First-principles data

| Compound | Case | Functional | Remark | Result |
|---|---|---|---|---|
| Mo(HF)(NH)F<sub>3</sub>(ads) on β-Mo<sub>2</sub>N(001) (Mo/N-term.) | - | RPBE//rev-vdW-DF2 | the same calculation in rev-vdW-DF2 missed its lab check | formation energy (against Mo(s), HF(g), NH3(g) and H2(g)) -3.41 eV |
| vacant O site in amorphous Ga–Zn oxide (Ga:Zn = 1:5) | O environment 1Ga + 2Zn, 7-site mean, E<sub>F</sub> at the conduction band edge, with respect to ½O<sub>2</sub> | HSE | a learned potential made the glass; not checked against measurements | formation energy (charge +2) 4.18 eV |
| Ir(PF3)3 adsorbed on Al/Ir-terminated IrAl(110) | - | r2SCAN+rVV10//rev-vdW-DF2 | the same calculation in rev-vdW-DF2 missed its lab check | formation energy (against Ir(s), HF(g), PH3(g) and H2(g)) -8.70 eV |
| one added water molecule (whole or as two hydroxyls) in amorphous In-Zn oxide (In:Zn = 1:3) | at a site beside a void where it rests at charge 0 as two hydroxyls, with O bonded to Zn at 2.00 Å, Zn at 2.20 Å, In at 2.30 Å, and O bonded to Zn at 2.04 Å, Zn at 2.15 Å, Zn at 2.19 Å, Fermi level at the conduction band minimum, against water vapour | HSE06 (relaxed in HSE06) | a learned potential made the glass; not checked against measurements, and a related check on crystals missed; without dispersion; one site in one model | formation energy (charge 0) -0.81 eV |
| peroxide defect formed by hole self-trapping (charge state +2) in low-density a-InGaZnO<sub>4</sub> (5.24 g/cm³) | within a few Å of an O site at the valence band maximum, originally coordinated to three In atoms at 2.06, 2.08 and 2.09 Å, Fermi level at the CBM, referenced to the defect-free film | HSE | a learned potential made the glass; not checked against measurements, and a related check on crystals missed; one site in one model; includes a lasting rearrangement of the glass | formation energy (charge +2) 3.16 eV |
| IrF adsorbed on Ir(111) with an O precoverage of 7.8 nm⁻² | supercell area of 1.03 nm² | RPBE//rev-vdW-DF2 | the same calculation in rev-vdW-DF2 missed its lab check on clean surfaces | formation energy (against Ir(s), HF(g) and H2(g)) 1.68 eV; change in adsorption energy from the clean surface (positive if weaker) 0.98 eV |
| Me-amd adsorbed on Si-terminated CoSi2(111) | Me-amd: N,N'-dimethylacetamidinate | rev-vdW-DF2 | this method missed its lab check | formation energy (against CH4(g), NH3(g) and H2(g)) 3.01 eV |
| adsorbed CH<sub>3</sub>NCH<sub>2</sub>CHN(CH<sub>2</sub>)CH<sub>3</sub> on Ni/Si-terminated NiSi(111) | - | rev-vdW-DF2 | this method missed its lab check | formation energy (against CH4(g), NH3(g) and H2(g)) 3.64 eV |
| ZrCl adsorbed on Si-terminated ZrSi2(021) (axes c < a < b) | - | rev-vdW-DF2 | this method missed its lab check | formation energy (against Zr(s), HCl(g) and H2(g)) -2.74 eV |
| F interstitial in an amorphous In-Zn mixed oxide (In:Zn = 2:1 by moles of metal) | site occupied as fluoride at defect charge -1, F shared by two In cations 2.19 and 2.22 Å away, electron chemical potential at the CBM, ½F<sub>2</sub> reference state | HSE | a learned potential made the glass; not checked against measurements; one site in one model | formation energy (charge -1) -2.70 eV |
| CH3NC adsorbed on Al/Co-terminated CoAl(110) | - | RPBE//rev-vdW-DF2 | the same calculation in rev-vdW-DF2 missed its lab check | formation energy (against CH4(g), NH3(g) and H2(g)) 2.86 eV |
| adsorbed OCHC(O)O on Cu(111) | - | rev-vdW-DF2 | this method missed its lab check | formation energy (against H2O(g), CH4(g) and H2(g)) 3.94 eV |
| SiCl<sub>2</sub>N(CH<sub>3</sub>)<sub>2</sub> on CsCl-structured RuSi(110), mixed Ru/Si termination | - | RPBE//rev-vdW-DF2 | the same calculation in rev-vdW-DF2 missed its lab check | formation energy (against CH4(g), NH3(g), SiH4(g), HCl(g) and H2(g)) 0.18 eV |
| oxygen interstitial defect in amorphous In-Ga-Zn oxide of metal composition In:Ga:Zn = 4:1:1 | at a site where it rests at charge 0 as a peroxide ion, with O bonded to Ga at 1.89 Å, In at 2.26 Å, and O bonded to Zn at 1.98 Å, In at 2.21 Å, Ga at 2.21 Å, Fermi level at the conduction band minimum, against ½O2 | r²SCAN | a learned potential made the glass; not checked against measurements, and a related check on crystals missed; a single hole may be bound too weakly; one site in one model; includes a lasting rearrangement of the glass | formation energy (charge -1) -0.07 eV |
| adsorbed C<sub>2</sub>H<sub>5</sub> on Si/Ti-terminated Ti<sub>5</sub>Si<sub>3</sub>(0001) | - | r2SCAN+rVV10//rev-vdW-DF2 | the same calculation in rev-vdW-DF2 missed its lab check; run without spin, with rev-vdW-DF2's change with spin added; the program warned about an electronic state | formation energy (against CH4(g) and H2(g)) -0.18 eV |
| O<sub>2</sub> interstitial in amorphous In-Zn oxide with a cation ratio of In:Zn = 1:1 | at a site beside a void where it rests at charge -1 as a superoxide ion, with O bonded to Zn at 1.99 Å, Zn at 2.09 Å, and O bonded to Zn at 2.32 Å, In at 2.41 Å, Fermi level at the conduction band minimum, against O2 gas | HISS | a learned potential made the glass; not checked against measurements, and a related check on crystals missed; without dispersion; one site in one model; includes a lasting rearrangement of the glass | formation energy (charge -2) -0.69 eV |
| interstitial H in amorphous In-Ga-Zn oxide (In:Ga:Zn = 5:1:6) | mean over 8 sites with 1 In + 1 Zn around the site, Fermi level at the conduction band minimum, against ½H2 | HSE | a learned potential made the glass; not checked against measurements | formation energy (charge -1, counting only the hydride at -1) 1.38 eV |
| chlorine substituting for oxygen in amorphous indium gallium oxide with In:Ga = 1:5 | for E<sub>F</sub> at the conduction band minimum and ½Cl<sub>2</sub> and ½O<sub>2</sub> reservoirs, at the oxygen site formerly bound to gallium at 1.87, 1.91 and 1.92 Å | HSE06 (relaxed in HSE06) | a learned potential made the glass; not checked against measurements; one site in one model | formation energy (charge +1) 2.38 eV; formation energy (charge -1) 4.16 eV |
| Mo(N(CH3)2)3 adsorbed on Si-terminated hexagonal MoSi2(10-11) | - | RPBE//rev-vdW-DF2 | the same calculation in rev-vdW-DF2 missed its lab check | formation energy (against Mo(s), CH4(g), NH3(g) and H2(g)) 7.71 eV |
| O vacancy holding one H in amorphous In-Zn oxide (In:Zn = 1:2) | average for 6 sites, each surrounded by 2 In and 2 Zn, Fermi energy at the conduction band edge, chemical potentials set by ½O<sub>2</sub> and ½H<sub>2</sub> | HSE | a learned potential made the glass; not checked against measurements; some of its traps are shallow in r2SCAN, and may ionise in a larger cell | formation energy (charge -1) 4.63 eV |
| adsorbed AlClF on Al/Ni-terminated NiAl(110) | - | optB88-vdW//rev-vdW-DF2 | the same calculation in rev-vdW-DF2 missed its lab check | formation energy (against Al(s), HCl(g), HF(g) and H2(g)) -3.96 eV |
| O vacancy near the interface in Hf<sub>0.5</sub>Zr<sub>0.5</sub>O<sub>2</sub>/SiO<sub>2</sub>/Si(001) | 0.8 Å into the amorphous SiO2 from interface 3, the second interface of SiO2 with Hf0.5Zr0.5O2, at a site bonded to 1 Hf + 1 Si + 1 Zr, Fermi level at the VBM of Si, against O2 molecules | r²SCAN | one site in one model; not checked against measurements | formation energy (charge +1) 6.47 eV |
| Ti(CH3CH(CH2)O)(CH3CH(CH3)O) adsorbed on Si/Ti-terminated C54-TiSi2(131) (axes a < b < c) | - | r2SCAN+rVV10//rev-vdW-DF2 | the same calculation in rev-vdW-DF2 missed its lab check | formation energy (against Ti(s), CH4(g), H2O(g) and H2(g)) -0.24 eV |
| Al(N(CH3)2)(iPr-amd) adsorbed on Al-terminated θ-CuAl2(001) | iPr-amd: N,N'-diisopropylacetamidinate | r2SCAN+rVV10//rev-vdW-DF2 | the same calculation in rev-vdW-DF2 missed its lab check | formation energy (against Al(s), CH4(g), NH3(g) and H2(g)) 6.63 eV |
| Mo(CH3NCH2)(N(CH3)2)3 adsorbed on Mo(110) precovered with 14.3 Si per nm² | supercell area of 1.75 nm² | optB88-vdW//rev-vdW-DF2 | the same calculation in rev-vdW-DF2 missed its lab check on clean surfaces; an adsorbed state may be short-lived | formation energy (against Mo(s), CH4(g), NH3(g) and H2(g)) 6.33 eV; change in adsorption energy from the clean surface (positive if weaker) 1.88 eV |
| oxygen vacancy (V_O) close to the interface between amorphous HfO<sub>2</sub> and amorphous Al<sub>2</sub>O<sub>3</sub> | z = 5.1 Å into a-Al<sub>2</sub>O<sub>3</sub> (z = 0 at interface 2), bonding neighbors: 3 Al, E<sub>F</sub> = 0 at the a-HfO<sub>2</sub> VBM, O<sub>2</sub> molecules as chemical potential reference | r²SCAN | one site in one model; not converged with the cell's size; not checked against measurements | formation energy (charge +1) 3.94 eV |
| interstitial H2O (molecular or as 2 OH) in a-In-Ga-Zn-O with In:Ga:Zn = 1:4:1 | at a site beside a void where it rests at charge 0 as two hydroxyls, with O bonded to Ga at 1.84 Å, Zn at 2.09 Å, and O bonded to In at 2.21 Å, In at 2.26 Å, In at 2.44 Å, Fermi level at the conduction band minimum, against water vapour | HSE06 (relaxed in HSE06) | a learned potential made the glass; not checked against measurements, and a related check on crystals missed; without dispersion; one site in one model | formation energy (charge 0) -0.92 eV |
| oxygen interstitial defect in amorphous In-Ga-Zn oxide of metal composition In:Ga:Zn = 3:1:1 | site-averaged, E<sub>F</sub> at the CBM, relative to ½O<sub>2</sub> | HSE | a learned potential made the glass; not checked against measurements, and a related check on crystals missed | formation energy (charge 0) 0.83 eV; formation energy (charge -2) -0.39 eV |
| CH3CHOH adsorbed on Ru(0001) precovered with 1.3 PhEt per nm² | 1.59 nm² cell, PhEt: ethylbenzene | rev-vdW-DF2 | this method missed its lab check on clean surfaces | formation energy (against CH4(g), H2O(g) and H2(g)) 1.41 eV |
| CH3CH2C adsorbed on Si-terminated IrSi(011) (axes b < a < c) | - | optB88-vdW//rev-vdW-DF2 | the same calculation in rev-vdW-DF2 missed its lab check | formation energy (against CH4(g) and H2(g)) 2.65 eV |
| N occupying the oxygen site in amorphous 4:2:3 In-Ga-Zn oxide | O site with Ga–O = 1.85 Å and In–O = 2.09, 2.14 Å before defect formation, E<sub>F</sub> = E<sub>CBM</sub>, chemical potentials from ½N<sub>2</sub> and ½O<sub>2</sub> | DD-PBE0 | a learned potential made the glass; not checked against measurements, and a related check on crystals missed; a single hole may be bound too weakly; one site in one model | formation energy (charge 0) 4.62 eV |
| adsorbed Hf(NH)I<sub>2</sub> on Hf/N-terminated HfN(100) | - | optB88-vdW//rev-vdW-DF2 | the same calculation in rev-vdW-DF2 missed its lab check; the program warned about an electronic state | formation energy (against Hf(s), HI(g), NH3(g) and H2(g)) -6.28 eV |